{"formula": "silicon monovacancy near the interface of Si4O5N2 with the (001) face of silicon", "case": "7.7 Å deep on the Si side of interface 1, 4 Si bonds at the site", "xc": "HISS", "remark": "one site in one model; one charge is only metastable; a nearby site is lower; a lower state of another sort isn't counted; the same calculation in HSE06 missed its lab check", "thermodynamic transition level ε(+2/+1) relative to the Si valence band maximum [eV]": -0.08}